According to r2SCAN + spin-orbit coupling, valence-band holes in C5A3 (pentacalcium trialuminate) (remark: The holes are so heavy that they may hop rather than move in bands, which the calculation assumes) has a thermoelectric power at 300 K and a carrier density of 1e+18 cm⁻³ of 753 μV K⁻¹, a thermoelectric power at 300 K and a carrier density of 1e+19 cm⁻³ of 555 μV K⁻¹, a thermoelectric power at 300 K and a carrier density of 1e+20 cm⁻³ of 356 μV K⁻¹ and a thermoelectric power at 300 K and a carrier density of 1e+21 cm⁻³ of 158 μV K⁻¹. According to HSE06 + spin-orbit coupling, Cd2SeS in I-42d has a ratio of electrical conductivity to relaxation time at 900 K without doping of 0.00011 ×10¹⁸ per Ω m s.